{"formula": "BaPb3Al2Nb2O12", "sg": "No. 107", "xc": "HSE06@PBE", "theoretical E_gap [eV]": 2.64}
{"formula": "GeBiGaTe4", "sg": "No. 119", "xc": "GGA-PBE", "volume [A^3/atom]": 31.1}
{"formula": "TaW2MoSe8", "sg": "No. 156", "case": "-2.4% biaxial strain in the (0001) plane", "xc": "PBE+D3(BJ)", "out-of-plane strain normal to (0001) [%]": 0.926}
{"formula": "LuCuNI", "sg": "No. 156", "xc": "GGA-PBEsol", "remark": "doubtful", "εs": 20.7}
{"formula": "cubic Ag2O", "sg": "Pn-3m", "case": "+1.6% biaxial strain in the (001) plane", "xc": "LDA", "wavenumber of the lowest-lying optical phonon at the Brillouin zone centre (negative if imaginary) [cm-1]": 28.48}
{"formula": "Gd5Ir2Zn4", "sg": "No. 55", "xc": "PBE+U", "net spin moment [μB/atom]": 3.32}
{"formula": "NbWS3Se", "sg": "No. 156", "xc": "LDA", "density of states within about 0.2 eV of the Fermi energy [states/eV per atom]": 0.456}
{"formula": "L12 TiPt3", "sg": "Pm-3m", "case": "-2.4% biaxial strain in the (001) plane", "xc": "r²SCAN", "crystallographic density Dx [g/cm^3]": 17.81, "mean distance to the closest neighbouring atom [Å]": 2.708, "shortest Ti–X distance (X in the first shell) [Å]": 2.708, "largest Ti–ligand distance in the first coordination shell [Å]": 2.778, "out-of-plane strain normal to (001) [%]": 2.524}
{"formula": "Zn3S2Se", "sg": "No. 156", "case": "-1.2% biaxial strain in the (11-20) plane", "xc": "LDA", "theoretical min. direct gap [eV]": 1.210}
{"formula": "Li2TaNbO6", "sg": "R3", "xc": "r²SCAN", "remark": "doubtful", "conduction-band effective mass [m₀]": 1.30}
{"formula": "Nb8Al2C3N3", "sg": "P-3m1", "xc": "MACE-MPA-0 (machine-learned potential)", "volume [A^3/atom]": 12.9}
{"formula": "Al4Te2SeS", "sg": "P3m1", "case": "on the lattice of Ga4Te2SeS", "xc": "MACE-MPA-0+D3(BJ) (machine-learned potential)", "second-order elastic constant C44 [GPa]": 13.37, "Poisson's ratio (Voigt–Reuss–Hill average)": 0.269}